DFT results

Q: What does hybrid DFT (HSE06) give for H_i in tungstenite (WS2) (space group P63/mmc, No. 194) (spin magnetic moments of 0 and 1 μB in charge states +1 and 0, respectively, metastable in charge state +1) (remark: one vibration describes it poorly; from an extrapolated curve; such values missed their lab check)?
A: The Huang–Rhys S of the final charge state 0 after a vertical transition at the geometry of charge state +1 is 12.

Q: What does DD-r2SCAN give for the C_Si-N_i associate in diamond cubic Si (total magnetization (μB): 0 for q = +1, 1 for q = 0) (remark: other motions may carry the capture; the carrier changes its orbital on the way; such barriers missed their lab check, and real ones can be far lower)?
A: The Marcus electron-capture barrier, q = +1 is 0.40 eV.

Q: What does HSE06 on r2SCAN geometries give for an O atom (bonded to 3 In; to 4 In without the defect; 1.54 Å from the defect) at an O vacancy holding two H (charge +2; as one H on metal and a hydroxyl; the missing O was bonded to 2 In and 2 Zn; nearest metals In at 1.9 Å, Zn at 2.1 Å, Zn at 2.2 Å, In at 2.6 Å and Zn at 3.7 Å) in amorphous indium gallium zinc oxide with an atomic ratio of In:Ga:Zn = 5:1:3 (remark: such values missed their lab check; a learned potential made the glass)?
A: The electric quadrupole coupling constant C_Q of the O-17 nucleus is -4.28 MHz.

Q: What does DFT (r2SCAN) give for Pt migration by the interstitial mechanism in NbB2 (space group P6/mmm)?
A: The Bader charge on Pt at the saddle point is -0.88 e, the transition-state platinum magnetic moment is 0 Bohr magnetons, the saddle-point relaxation volume is 28.5 Å³, the minimum Pt-B distance at the transition state is 2.04 Å and the minimum Pt-Nb distance at the transition state is 2.28 Å.

Task: estimate the DD-PBE0 on HSE06 geometries result for the C_O-Hf_Zr associate in monoclinic ZrO2 (charge +1, spin 1/2, on the O site with 3 Zr at a mean 2.09 Å, about C1 symmetry, nucleus: Hf with 6 O at 2.08 to 2.27 Å and 1 C at 2.22 Å, part of the defect, 2.22 Å from the atom with the most spin).
Answer: net unpaired spin inside the atomic Voronoi polyhedron 0.016 electrons

Task: estimate the LAK on r2SCAN geometries result for an In atom (bonded to 6 O; 3.32 Å from the defect) at an O vacancy with one H 2.6 Å away (charge -1; as H on metal; the missing O was bonded to 3 In; the metals nearest to the vacant site are In at 1.7 Å, In at 1.8 Å, In at 2.3 Å, In at 3.1 Å and Ga at 3.4 Å) in amorphous indium gallium zinc oxide with an atomic ratio of In:Ga:Zn = 2:1:1 (remark: such values missed their lab check, which had only other elements; a learned potential made the glass; it may ionize in a larger cell; metals trap two of the electrons, and in HSE06 such forms are almost never as stable as charge +1).
Answer: indium-115 quadrupolar coupling C_Q 218 MHz

Task: estimate the PBEsol ΔSCF on r2SCAN+rVV10 geometries result for a C atom (bonded to 3 H and N; one of 2 alike) of intact adsorbed SiMe3(NMe2) on bare zinc-blende ZnS(110) (0.82 nm⁻² coverage) (remark: not checked against measurements).
Answer: XPS chemical shift of C 1s with respect to C bonded to 3 H and one N in gaseous (dimethylamino)trimethylsilane -0.28 eV

Task: estimate the DD-r2SCAN result for the As_Ge-As_Ge associate in Ge-I (global-minimum configuration found for each charge state) (remark: the pair may not be bound).
Answer: diagonal component of the isotropic elastic dipole tensor, P_11 = P_22 = P_33 (charge state +2, E_F at VBM, positive for lattice expansion) 3.2 eV

Q: What does r2SCAN ΔSCF on r2SCAN+rVV10 geometries give for a Ta atom (bonded to 5 F, and to Co and Si of the surface) of intact adsorbed TaF5 on clean Si-Co-Si trilayer-terminated CoSi2(111) (0.91 nm⁻² coverage) (remark: not checked against measurements; partly dissociated, with a bond stretched by over 18%; less sure for a transition metal in a compound)?
A: The work-function-corrected Ta 4f7/2 binding energy shift vs. Ta with 5 bonded F neighbours in TaF5 vapour (Φ of the adsorbate-free surface added) is -5.09 eV, the tantalum 4f7/2 chemical shift (initial-state part, relative to tantalum bonded to 5 F in TaF5 vapour, after adding the work function of the surface without adsorbates) is -0.89 eV and the final-state (FS) term of the Ta 4f7/2 CLS (ref. Ta bound to 5 F in TaF5 gas, adsorbate-free surface WF added) is -4.20 eV.

Task: estimate the hybrid DFT (HSE06) result for interstitial O near the interface of amorphous HfO2 on amorphous Al2O3 (5.5 Å into the amorphous Al2O3 from interface 1, bonded to 1 Al + 1 O at charge +1, bonded to 3 Al at charge -2) (remark: one site in one model).
Answer: total spin magnetic moment (q = +1) 1 Bohr magnetons, shortest bond length of the O atom, to O, charge state +1 1.320 Å, net atomic charge on the O atom from IAO population analysis, charge state +1 -0.18 e and Hirshfeld spin moment of the O atom carrying the most spin, charge state +1 0.48 Bohr magnetons

Q: What does ωB97M-V/SMD//B3LYP-D4 give for the first intermediate in the aqueous cleavage of the Si-Ge bond of Si(GeH3)(OH)2-GeH3 (a cluster model of SiGe) by F⁻ (no further explicit waters, etchant at 1 mol/L, associative path; at this point: adduct)?
A: The Si–Ge(leaving group) Wiberg bond index is 0.82, the intrinsic atomic orbital partial charge on the central silicon atom is 1.35 e, the leaving Ge atom charge (IAO) is 0.08 e and the Wiberg bond index (WBI) for the new Si-F bond is 0.43.

Task: estimate the r2SCAN on HSE06 geometries result for Fe on La's site in hexagonal La2O3 (space group P-3m1) (charge +3, spin 2, about C1 symmetry, nucleus: O with 5 La at 2.61 to 2.81 Å and 4 O at 2.87 to 2.95 Å, 3.43 Å from the atom with the most spin) (remark: this charge is never the stable one; a lower, rearranged state exists; in a test radical the isotropic part was over 25% off the all-electron value).
Answer: isotropic part of the ¹⁷O hyperfine tensor -23.0 MHz and ¹⁷O dipolar hyperfine coupling T (A∥ = a_iso + 2T) -30.3 MHz

Q: What does DFT (r2SCAN) give for vacancy-assisted La migration in N1 Ta1 (space group P-6m2, No. 187) (replacing tantalum, with a tantalum-site vacancy as its partner) (remark: not checked against measurements; a structure wasn't relaxed in its final electronic state; activation energies built on it missed their lab check)?
A: The migration barrier within the (001) plane is 4.33 eV, the upper limit on the migration energy for diffusion in all three dimensions is 4.58 eV and the energy of the highest solute–vacancy exchange transition state above the lowest-energy solute–vacancy pair is 1.02 eV.

Task: estimate the r2SCAN-D4/SMD//B3LYP-D4 result for the aqueous cleavage of the Si-O bond of SiF3-OTi(OH)3 (a cluster model of a silicate of Ti) by OH⁻ (3 further explicit waters, etchant at 1 mol/L, associative path) (remark: this method missed its lab check; the metal has fewer neighbors than in many solids, so may react far more easily than its film; the metal may hold too few waters; forms with a further bridge, which can be much lower, were left out).
Answer: overall free-energy barrier ΔG‡ (25 °C, largest climb from the reactants or any earlier minimum) 60.8 kJ mol⁻¹ and log₁₀(k_TST/s⁻¹) per bond (25 °C, [etchant] = 1 M) 2.1

Task: estimate the DFT (r2SCAN) result for a Ga atom (bonded to 4 O; to 5 O without the defect; 2.68 Å from the defect) at interstitial H (charge +1; as a hydroxyl; nearest metals Ga at 2.4 Å, Ga at 2.7 Å, Ga at 2.7 Å, Ga at 3.4 Å and In at 3.5 Å) in amorphous indium gallium zinc oxide with an atomic ratio of In:Ga:Zn = 2:3:1 (remark: not checked against measurements; a learned potential made the glass; without the cell's charged background, about 0.2 eV higher per unit of positive charge; with the core hole its sign may differ).
Answer: initial-state ΔBE(Ga 1s) vs. the Ga mean in the defect-free film 0.08 eV and initial-state contribution to the Ga 1s binding energy shift, referenced to the same atom with no defect present 0.33 eV

Task: estimate the r2SCAN molecular dynamics result for one impact of a neutral 25 eV Cl atom on clean (111) surface of copper (normal incidence, aimed 0.1 Å from the topmost Cu atom, impact parameters 0.10 Å to top-layer Cu and 1.36 Å to Cu lying 2.1 Å below the top, slab temperature 0 K, depth measured from the topmost host atom (negative above it)) (remark: one trajectory, not a mean).
Answer: kinetic energy of the target slab 504.9 fs into the simulation 3.65 eV

Task: estimate the r2SCAN+rVV10 result for a surface Mo atom (bonded to 10 Mo, and to Cl of the adsorbate; level with the adsorbate-free surface's top heavy atom; one of 7 alike) beside reacted NbCl5 (split into Cl2Nb (on Mo) and 3 × Cl (on Mo)) on bare Mo(110) (coverage 0.89 per nm²) (remark: other products may be lower).
Answer: min. Mo-Mo bond distance 2.56 Å, largest bond length d(Mo–Mo) 3.15 Å and Mo–Cl(ads) bond length 2.53 Å

Q: What does LC-ωPBE-D3(BJ)/SMD//B3LYP-D4 give for the aqueous cleavage of the Si-Ge bond of Si(OH)3-GeH3 (a cluster model of SiGe) by water (helped by H3PO4) (3 further explicit waters, etchant at 1 mol/L, associative path) (remark: this method missed its lab check; ωB97M-V's barriers for Ge and SiGe are far above those from measured etch rates)?
A: The overall free-energy barrier ΔG‡ (25 °C, largest climb from the reactants or any earlier minimum) is 102.3 kJ mol⁻¹ and the log₁₀(k_TST/s⁻¹) per bond (25 °C, [etchant] = 1 M) is -5.1.

Task: estimate the hybrid DFT (HSE06) result for interstitial H near the interface of SiO2 on Si0.5Ge0.5(001) strained to Si (1.1 Å into the amorphous SiO2 from interface 2, bonded to 2 Si at charge +1, bonded to 1 Si at charge -1) (remark: one site in one model; its depth differs with its charge).
Answer: total spin magnetic moment (q = +1) 0.00 Bohr magnetons, H–Si bond length, the shortest bond of the H atom, in charge state +1 1.609 Å and net atomic charge on the H atom from IAO population analysis, charge state +1 -0.17 e

Task: estimate the PBEsol on r2SCAN geometries result for vacancy-assisted In migration in Al3 Nb1 (space group I4/mmm, No. 139) (replacing aluminum, with an aluminum-site vacancy as its partner) (remark: not checked against measurements; activation energies built on it missed their lab check).
Answer: migration barrier within the (001) plane 0.86 eV, upper limit on the migration energy for diffusion in all three dimensions 1.44 eV and energy of the highest solute–vacancy exchange transition state above the lowest-energy solute–vacancy pair 0.80 eV

Q: What does HISS give for V_O near the Al2O3/InP(001) interface (In-terminated InP) (0.7 Å into the amorphous Al2O3 from interface 2, the lower cation-terminated (001) face of InP against Al2O3, at a site bonded to 2 Al + 1 In, Fermi level at the VBM of InP, against O2 molecules) (remark: one site in one model; a lower structure may be missing; not checked against measurements)?
A: The defect formation energy in charge state +2 is 4.27 eV.

Task: estimate the hybrid DFT (HSE06) result for a Si vacancy near the interface of SiO2 on relaxed Si0.25Ge0.75(001) (8.0 Å into the Si0.25Ge0.75 from interface 1, at a site bonded to 3 Ge + 1 Si) (remark: one site in one model; one charge is only metastable; includes a wider rearrangement of the stack; not converged with the cell's size; this method missed its lab check).
Answer: Franck–Condon (vertical) charge transition level, -2 → -3, above the Si0.25Ge0.75 valence band edge 0.99 eV, E_rel (q: -2 → -3, after the vertical transition) 0.15 eV, Franck–Condon (vertical) charge transition level, -3 → -2, above the Si0.25Ge0.75 valence band edge 0.74 eV, E_rel (q: -3 → -2, after the vertical transition) 0.10 eV and ΔQ (-2/-3) 2.8 amu^½ Å

Q: What does hybrid DFT (HSE06) give for the Nb_Hf-v_O associate in baddeleyite-type HfO2 (charge -3, spin 1, on the O site with 3 Hf at a mean 2.08 Å, about C1 symmetry, nucleus: O with 2 Hf at 1.99 to 2.06 Å and 1 Nb at 2.10 Å, 2.1 Å from the atom with the most spin) (remark: the ground state is unsure)?
A: The isotropic part of the ¹⁷O hyperfine tensor is 3.28 MHz, the ¹⁷O dipolar hyperfine coupling T (A∥ = a_iso + 2T) is 1.49 MHz, the e²qQ/h for ¹⁷O is -1.22 MHz, the η_Q is 0.38, the net unpaired spin inside the atomic Voronoi polyhedron is 0.083 electrons and the atomic s spin population ρ_s (PAW sphere) is -0.001 electrons.

Q: What does DFT-PBEsol give for diffusion of Ir along the (10-12)[1-210] symmetric tilt GB in hcp Ru (remark: the same calculation in r2SCAN missed its lab check)?
A: The energy of substitutional Ir relative to the lowest-energy Ir configuration there is 0.00 eV and the relative energy of the substitutional Ir–vacancy pair on Ru sites, referenced to the most stable Ir state there is 1.63 eV.

Task: estimate the PBEsol on r2SCAN+rVV10 geometries result for a ferroelectric o-phase (Pca21) Hf0.5Zr0.5O2 (001) layer between two grounded Mo (110) contacts (8 cation planes, ordered alloy, coherently strained bcc Mo, abrupt single-domain, P (vs cubic fluorite) from bottom to top, H_i between cation planes 1 and 2 from the bottom, 1 per 79 Å², neutral cell) (remark: not checked against measurements).
Answer: E_f of the added H vs. H2 at 0 K (uncorrected) 0.70 eV

Q: What does DFT (r2SCAN) give for Sc migration by the vacancy mechanism in Ni2Al3 (space group P-3m1) (on Al's site, paired with a vacancy of Al, rich limits set by the pure elements or spontaneous vacancies, ignoring other compounds) (remark: this method missed its lab check; an upper bound; diffusion in real samples may be far faster)?
A: The activation energy of diffusion with equilibrium vacancies, Ni-rich is 2.83 eV and the activation energy of diffusion with equilibrium vacancies, Al-rich is 3.89 eV.

Task: estimate the DFT (r2SCAN) result for an O atom (of a hydroxyl; neighbours In at 2.23 Å (which has 5 O), In at 2.27 Å (6 O), In at 2.42 Å (6 O); H at 0.993 Å; 0.99 Å from the defect) at interstitial H (charge -1; as a hydroxyl; nearest metals In at 2.6 Å, In at 2.7 Å, In at 2.7 Å, In at 2.8 Å and In at 2.9 Å) in amorphous In2O3 (a-In2O3) (remark: such values missed their lab check; a learned potential made the glass; it may ionize in a larger cell; metals trap two of the electrons, and in HSE06 such forms are almost never as stable as charge +1; includes a lasting rearrangement of the glass).
Answer: electric quadrupole coupling constant C_Q of the O-17 nucleus -3.80 MHz and asymmetry parameter η of the electric field gradient tensor 0.08

Task: estimate the ωB97M-V//r2SCAN+rVV10 result for the reaction O-H* + O-SiH2I* → (O)2SiH2* + HI (later ligand exchange; following O-H* + SiH2I2 → O-SiH2I* + HI; the grafted Si is bonded to one O of the surface) on amorphous InGaZnO4 surface with an OH density of 6.9 nm⁻² (1.16 nm² surface cell) (remark: not checked against measurements; one patch of a glass that a learned potential made).
Answer: reaction energy including product desorption 0.35 eV, surface reaction energy excluding product desorption -0.08 eV and product desorption energy 0.42 eV

Task: estimate the TASK result for an O vacancy near the interface of nitrided SiO2 on 4H-SiC(11-20) (d = 2.6 Å from interface 1 into a-SiO2, local coordination 2 × Si) (remark: one site in one model; its rebonding leaves an atom further out short of a bond; not converged with the cell's size; a charge may be bound only by the small cell; the same calculation in HSE06 missed its lab check).
Answer: U_eff (q = +1) -2.75 eV

Q: What does PBEsol on rescaled r2SCAN geometries give for a free-standing (111) nanofilm (thickness 1.96 nm) of Al2 Sc1 (space group Fd-3m, No. 227) (17 atomic layers thick, terminated on each side by Al 1.64 Å above the next Sc plane before relaxation, current in the [10-1] direction at 300 K) (remark: not checked against measurements)?
A: The G_ball/W (ΔE_F = -0.2 eV) is 13.6 G₀/nm, the G_ball/W (ΔE_F = -0.1 eV) is 12.3 G₀/nm, the G_ball/W (ΔE_F = +0.1 eV) is 9.26 G₀/nm and the G_ball/W (ΔE_F = +0.2 eV) is 8.78 G₀/nm.

Q: What does hybrid DFT (HSE06) give for Re_Ta in N5 Ta3 (space group Cmcm, No. 63) (8f site, 6-fold N coordination, ⟨d⟩ = 2.09 Å) (remark: spin-orbit coupling matters here, and is left out; less sure for a partly filled d or f shell)?
A: The ε(+/2+) − E_v is 1.35 eV, the E_c − ε(+/2+) is 0.92 eV, the ε(0/+) − E_v is 1.69 eV, the E_c − ε(0/+) is 0.58 eV, the ε(−/0) − E_v is 2.02 eV and the E_c − ε(−/0) is 0.26 eV.

Task: estimate the hybrid DFT (HSE06) result for Pt_C in cubic diamond (C) (charge -1, spin 3/2, about Td symmetry, nucleus: C with 4 C at 1.52 to 1.55 Å, 3.94 Å from the atom with the most spin, mean of 12 alike).
Answer: isotropic ¹³C hyperfine coupling constant 13.5 MHz, ¹³C anisotropic hyperfine parameter b (A∥ = a + 2b) 1.18 MHz, net unpaired spin inside the atomic Voronoi polyhedron 0.029 electrons, atomic s spin population ρ_s (PAW sphere) 0.006 electrons and PAW-sphere p spin population of the atom 0.016 electrons